Calculations on Ca6N3H2 (C2/m, monoclinic) with r2SCAN meta-GGA yield a first-neighbor distance r(Ca–N) of 2.38 Å and a first-neighbor distance r(Ca–H) of 2.66 Å.
With r2SCAN+rVV10, we obtain for K3NpSb3Se8 (R-3m) a first-neighbor distance r(Np–Se) of 2.83 Å, a first-neighbor distance r(Sb–Se) of 2.88 Å and a first-neighbor distance r(K–Se) of 3.28 Å.
With r2SCAN meta-GGA, we obtain for SrLaZn3 (Cmcm, orthorhombic) a first-neighbor distance r(Zn–Zn) of 2.61 Å, a first-neighbor distance r(La–Zn) of 3.16 Å and a first-neighbor distance r(Sr–Zn) of 3.33 Å.
Calculations on Ba6TeS4 (Cmcm, orthorhombic) with r2SCAN+rVV10 yield a first-neighbor distance r(Ba–S) of 3.08 Å and a first-neighbor distance r(Ba–Te) of 3.51 Å.
With r2SCAN+rVV10, we obtain for Tl3Y3USe8 (R-3m) a first-neighbor distance r(U–Se) of 2.85 Å, a first-neighbor distance r(Y–Se) of 2.87 Å and a first-neighbor distance r(Tl–Se) of 3.29 Å.
With r2SCAN meta-GGA, we obtain for Fe5Al4Si (P4/mmm) a first-neighbor distance r(Fe–Si) of 2.34 Å and a first-neighbor distance r(Fe–Al) of 2.43 Å.
Calculations on CsK2Np2O7 (P21/m, monoclinic) with r2SCAN meta-GGA yield a first-neighbor distance r(Np–O) of 1.89 Å, a first-neighbor distance r(K–O) of 2.63 Å and a first-neighbor distance r(Cs–O) of 3.08 Å.
Calculations on PaOBr (P2/m, monoclinic) with r2SCAN+rVV10 yield a first-neighbor distance r(Pa–O) of 2.26 Å and a first-neighbor distance r(Pa–Br) of 3.07 Å.
Calculations on La2Sc2Ge2N (I4/mmm, tetragonal) with r2SCAN meta-GGA yield a first-neighbor distance r(Sc–N) of 2.19 Å, a first-neighbor distance r(La–N) of 2.71 Å and a first-neighbor distance r(Sc–Ge) of 2.96 Å.
Calculations on Ba4Sr2Ca5 (C2/m, monoclinic) with r2SCAN meta-GGA yield a first-neighbor distance r(Ba–Ba) of 3.90 Å and a first-neighbor distance r(Sr–Sr) of 3.90 Å.